Q: What does GGA-PBEsol give for the (100) surface of Ba4Bi2O [I4mm] (10.4 Å film)?
A: The surface energy is 0.54 J/m².

Task: estimate the HSE06 result for SrCuGaN [P4/nmm] (remark: doubtful: it includes the strain energy of another functional's geometry).
Answer: ΔEf -0.38 eV per atom

Q: What does GGA-PBEsol give for the (001) surface plane of plutonium dodecaboride [Fm-3m] (7.4 Å film)?
A: The magnetization M is 0.40 μB/atom.

Task: estimate the GGA-PBEsol result for a neutral Cl vacancy (next to 3 Mg) in MgAgCl3 [P21/m] (40-atom cell, from the pure elements).
Answer: energy of formation 4.14 eV